* Ag2Cd2Ga2Te3Se3 in C2: r2SCAN meta-GGA density 5.72 g/cm³, energy above competing phases 28 meV/atom, cohesive energy 2.82 eV/atom